{"compound": "gas-phase EI fragmentation pathway NbO2F + e⁻ → NbOF + O⁺ + 2e⁻", "method": "r2SCAN-D4//ωB97X-D3(BJ)", "remark": "not checked against measurements", "minimum energy thermochemically required for the reaction at 0 K [eV]": 20.55}